Simulation summary

DFT (PBEsol) predicts that a neutral Sn-on-Mg antisite (next to 3 Mg, 1 Sn and 12 Zn) in Mg3Zn8Sn (P3m1) (36-atom cell, from the pure elements) has a ΔEf of 0.7 eV.
DFT (r2SCAN) predicts that a neutral nitrogen vacancy (VN) (next to 3 Al and 1 In) in Sc3In2Al3N8 (P3m1, #156) (48-atom cell, μi = μi(pure element)) has a ΔEf of 4.3 eV.
r2SCAN+SOC predicts that a neutral palladium vacancy (VPd) (site 1 of 2) in CaPd6In6 (C2/m, #12) (26-atom cell, μi = μi(pure element)) (remark: doubtful: it includes the strain energy of another functional's geometry) has a ΔEf of 1.5 eV.
r2SCAN+D4 gives a neutral Ba-on-Sr antisite (next to 2 Ba and 10 Sr) in Ba2Sr7 (P-31m) (27-atom cell, Sr-rich) a ΔEf of -0.1 eV.
DFT (PBEsol) predicts that neutral antisite vanadium on the molybdenum sublattice in V2MoCr (P4/mmm, #123) (32-atom cell, μi = μi(pure element)) has a ΔEf of 0.1 eV.
DFT (r2SCAN) gives a neutral chlorine vacancy (VCl) in TlHgInCl6 (P312, #149) (27-atom cell, μi = μi(pure element)) a ΔEf of 2.5 eV.
DFT (r2SCAN) predicts that neutral antisite aluminum on the gold sublattice (AlAu) (5-fold site) in SrAu2Al2 (P4/nmm, #129) (40-atom cell, μi = μi(pure element)) (remark: doubtful) has a ΔEf of 1.1 eV.
AM05 predicts that neutral antisite gallium on the antimony sublattice (GaSb) in Ti7Nb3Ga3Sb3 (P-62m, #189) (32-atom cell, μi = μi(pure element)) (remark: doubtful: it includes the strain energy of another functional's geometry) has a ΔEf of 0.2 eV.
hybrid DFT (HSE06) predicts that a neutral nitrogen vacancy (VN) (site 3 of 4) in Al3N2As (P3m1, #156) (36-atom cell, μi = μi(pure element)) (remark: doubtful: it includes the strain energy of another functional's geometry) has a ΔEf of 5.2 eV.
revTPSS gives a neutral molybdenum vacancy (VMo) in B2 WMo (W-rich limit, 32-atom supercell) (remark: doubtful: it includes the strain energy of another functional's geometry) a ΔEf of 4.1 eV.
hybrid DFT (HSE06) gives a neutral niobium vacancy (VNb) (site 4 of 4) in Hf2Nb4CN5 (P3m1, #156) (48-atom cell, μi = μi(pure element)) (remark: doubtful: it includes the strain energy of another functional's geometry) a ΔEf of 3.0 eV.
PET-OMAD-S (machine-learned potential) gives a neutral sulfur vacancy (VS) in LiTlSSe (I2_12_12_1, #24) (32-atom cell, μi = μi(pure element)) a ΔEf of 1.3 eV.